Computed values

| Formula | Symmetry | Case | Method | Remark | Result | lab value |
|---|---|---|---|---|---|---|
| tetragonal rutile stannic oxide | - | [001]–[100] shear strain: +2.4% | rigid-ion Morse (force field) | - | total energy per atom referenced to zero strain 2.709 meV/atom; τ_shear 3.000 GPa | - |
| Ni2SiO4 | Fd-3m | +2.4% biaxial strain in the (111) plane | PBEsol | - | magnetization M 0.57 Bohr magnetons per atom | - |
| germanium-IV | - | - | GFN1-xTB (tight binding) | - | D(E) averaged from about 0.2 eV below to about 0.2 eV above EF 0.176 states/eV per atom; Voigt–Reuss–Hill shear modulus 33.79 GPa; aggregate Young's modulus Y (VRH) 85.98 GPa; energy relative to the Cmcm phase 69.66 meV/atom; νH 0.272; empirically predicted hardness HV 5.102 GPa | Ge (Fd-3m): shear modulus = 56.46 GPa, Poisson's ratio = 0.28, microindentation hardness = 7.644 GPa; Ge (cubic, Fd-3m): Young's modulus = 130.3 GPa (298 K) |
| Al3Ir | Pmm2, No. 25 | - | PBEsol | - | ΔEf -0.45 eV per atom | - |
| ordered Zr0.5Hf0.5Si0.5Ge0.5 | Pmmm, No. 47 | - | TPSS | - | D(E) averaged from about 0.2 eV below to about 0.2 eV above EF 0.408 states/eV per atom; mean magnitude of the group velocity on the Fermi surface 4.394 10⁵ m/s | - |
| Ta4Nb3C7 | R-3m | +3% biaxial strain in the (0001) plane | PBEsol | - | D(E) averaged from about 0.4 eV below to about 0.4 eV above EF 0.340 states/eV per atom; total energy per atom referenced to zero strain 35.74 meV/atom; mean in-plane stress σ∥ (positive = tensile) 17.04 GPa | - |
| CuMnF4 | Cmmm, No. 65 | - | PBEsol | - | mass density 4.552 g/cc; average nearest-neighbor distance 1.978 Å; a 6.631 Å; unit cell dimension b 6.682 Å; lattice parameter c 3.202 Å; average of the 6 shortest interatomic distances from the Cu site 2.081 Å | - |
| Hf2LaKO6 | P4/mmm, No. 123 | - | PBE | - | a 4.122 Å; lattice parameter c 8.324 Å; mass density 7.406 g/cc; average nearest-neighbor distance 2.227 Å | - |
| RuZr2N3 | P-3m1, No. 164 | - | PBE | - | mass density 8.029 g/cc; average nearest-neighbor distance 2.220 Å; a 3.292 Å; lattice parameter c 7.175 Å; average of the 6 shortest interatomic distances from the Ru site 2.154 Å | - |
| LiS2O2Cl | Imm2, No. 44 | - | HSE06@PBE | - | calculated band-gap energy 3.27 eV | - |
| ordered Sn0.125Si0.875C | R3m, No. 160 | - | TPSS | doubtful: it includes the strain energy of another functional's geometry | ΔEf -0.16 eV per atom | - |
| KLaTi2O6 | Amm2 | - | AM05 | - | volume 11.9 Å^3/atom | - |
| GaAlSeS | P3m1 | +1.2% biaxial strain in the (0001) plane | PBE+D3(BJ) | - | total energy per atom referenced to zero strain 2.322 meV/atom; mean in-plane stress σ∥ (positive = tensile) 1.409 GPa | - |
| fluorite-type cobalt disilicide | - | +0.8% isotropic strain within the (001) plane | WC | - | D(E) averaged from about 0.2 eV below to about 0.2 eV above EF 0.343 states/eV per atom; mean magnitude of the group velocity on the Fermi surface 7.456 10⁵ m/s | - |
| MoZrLi2O6 | R3, No. 146 | at 5 GPa | PBE | doubtful | effective mass of electrons 1.46 m0 | - |
| PdPtNi2 | Pmmm, No. 47 | - | EAM (force field) | - | lowest zone-centre optic mode frequency (negative when imaginary) 82.28 cm⁻¹ | - |